Simulation summary

| formula | symmetry | case | theory | remark | result |
|---|---|---|---|---|---|
| Hf2ZrTiO8 | I-4, no. 82 | Si incorporated on the Ti sublattice (SiTi), 1 in 4 | GGA-PBE | - | ΔE_sub 1.07 eV |
| BaSrPb2O6 | Imm2 | - | LAK | doubtful: the cell and its end members may not have kept one structure | alloy formation enthalpy from the Imma parent compounds BaPbO3 and SrPbO3 5.392 meV/atom |